First-principles data

| Formula | Symmetry | System | Method | Result | experiment |
|---|---|---|---|---|---|
| Mg2PBr | P3m1 | -3.6% biaxial strain in the (0001) plane | DFT (PBE) | lattice constant a 3.843 Å; lattice constant c 6.914 Å; density 2.995 g/cm³; mean distance to the nearest neighbour 2.545 Å; shortest distance from P to its first shell of neighbours 2.487 Å; longest distance from P to its first shell of neighbours 2.579 Å | - |
| hexagonal TaMoTe$_4$ | P$\bar{6}$m2 | P = 3 GPa | PBE+D3(BJ) | lattice constant a 3.512 Å; lattice constant c 13.13 Å; density 9.320 g/cm³; mean distance to the nearest neighbour 2.729 Å; mean distance from the Ta site to its 6 nearest neighbours 2.754 Å | - |
| orthorhombic Mg$_2$Na$_4$SeS$_3$ | Fmm2 | - | DFT (r2SCAN) | lattice constant a 8.864 Å; lattice constant b 8.873 Å; lattice constant c 12.88 Å; density 2.071 g/cm³; mean distance to the nearest neighbour 2.638 Å | - |
| antifluorite Na2Se | Fm-3m | - | DFT (PBE) | lattice constant a 6.837 Å; density 2.596 g/cm³; mean distance to the nearest neighbour 2.961 Å; shortest distance from Se to its first shell of neighbours 2.961 Å; longest distance from Se to its first shell of neighbours 2.961 Å | a = 6.823 Å (antifluorite), density 2.62 g/cm³ (298 K) |